Si28B6P4O75 glass (a borophosphosilicate with Si, B and P in the atomic proportions 14:3:2), reaction P=O + HCl → P(Cl)-OH of one molecule with one P=O bond, at one 1.45 Å bond picked as typical, with the attacked P bonded to O at 1.45, O at 1.57, O at 1.57 and O at 1.58 Å, and the double bond's O to 1 P, before the molecule comes; r2SCAN+rVV10 (remark: the glass is a bond-switching model); net Bader charge of the phosphorus atom under attack 3.76 e; Bader charge on the O atom of the double bond -1.46 e
Si32P4O74 model of phosphosilicate glass with one phosphorus atom per eight silicon atoms, reaction P=O + H2 → P(H)-OH of one molecule with one P=O bond, at one 1.45 Å bond picked as typical, with the attacked P bonded to O at 1.45, O at 1.57, O at 1.57 and O at 1.58 Å, and the double bond's O to 1 P, before the molecule comes; r2SCAN+rVV10 (remark: the glass is a bond-switching model); net Bader charge of the phosphorus atom under attack 3.76 e; Bader charge on the O atom of the double bond -1.47 e